First-principles data

RbMnSb (P4/nmm) by r2SCAN+rVV10 -> volume dependence of the magnetic moment, ∂ln m/∂ln V 0.15, K 25.1 GPa
Sc6C2S (P-31m) by r²SCAN -> volume dependence of the magnetic moment, ∂ln m/∂ln V 0.06, K 78.3 GPa
YCo2Ge2 (I4/mmm) by r²SCAN -> volume dependence of the magnetic moment, ∂ln m/∂ln V 3.54, K 122 GPa
VCo (Pm-3m) by r²SCAN -> volume dependence of the magnetic moment, ∂ln m/∂ln V 0.53, K 211 GPa
Gd3Al2 (P42/mnm) by r²SCAN -> volume dependence of the magnetic moment, ∂ln m/∂ln V 0.01, K 59.0 GPa
Co3Mn3S8 (R-3m) by r²SCAN -> volume dependence of the magnetic moment, ∂ln m/∂ln V 0.46, K 91.1 GPa
CoTaTe2 (P21/c) by r2SCAN+rVV10 -> volume dependence of the magnetic moment, ∂ln m/∂ln V 1.42, K 32.8 GPa
NbV6Sn6 (P6/mmm) by r²SCAN -> volume dependence of the magnetic moment, ∂ln m/∂ln V 4.39, K 111 GPa
AlIrO4 (I41md) by r²SCAN -> volume dependence of the magnetic moment, ∂ln m/∂ln V 13.7, K 249 GPa
MnNi6Ga (P4/mmm) by r²SCAN -> volume dependence of the magnetic moment, ∂ln m/∂ln V 0.85, K 192 GPa
ScTi4Zn5 (P4/mmm) by r²SCAN -> volume dependence of the magnetic moment, ∂ln m/∂ln V 2.22, K 107 GPa
ScMn2 (Fd-3m) by r²SCAN -> volume dependence of the magnetic moment, ∂ln m/∂ln V 0.88, K 62.6 GPa